Computed values

shorted HfO2 FeCAP (Pca21 phase, (001) orientation) with RuAl(110) on both sides, 8 cation planes thick, CsCl-type RuAl strained to fit the film, abrupt single-domain model, polarization counted from cubic fluorite, polarized from bottom to top, with one O moved from the film's outermost layer into the electrode at the bottom interface, one per 79 Å², neutral cell, planes counted from the interface that the polarization points away from | r2SCAN+rVV10 (remark: not checked against measurements) | band shift ΔE in cation layer 7 (defective minus pristine, Fermi levels aligned) 0.01 eV | band shift ΔE in cation layer 8 (defective minus pristine, Fermi levels aligned) 0.00 eV
(0001)-oriented wurtzite Al0.67Sc0.33N between short-circuited titanium-terminated TiN(111) electrodes, 8 cation planes thick, ordered alloy with zigzag chains of the rarer cation, rock-salt TiN strained to fit the film, abrupt single-domain model, polarized from bottom to top, with one added N atom in the top electrode, one per 55 Å², neutral cell, planes counted from the interface that the polarization points away from | r2SCAN+rVV10 (remark: not checked against measurements; the electrode is strained by up to 5.6%) | band shift ΔE in cation layer 7 (defective minus pristine, Fermi levels aligned) 0.02 eV | band shift ΔE in cation layer 8 (defective minus pristine, Fermi levels aligned) 0.03 eV